C vacancy near the SiO2/4H-SiC interface on the polar faces (model 3), 3.2 Å into 4H-SiC from interface 2 (C face, (000-1), 4H-SiC/SiO2), site bonded to 4 Si by HISS (remark: one site in one model; includes a wider rearrangement of the stack; involves a charge that breaks a bond of the interface's own; the same calculation in HSE06 missed its lab check) => (+2/0) charge transition level above the VBM of 4H-SiC 1.45 eV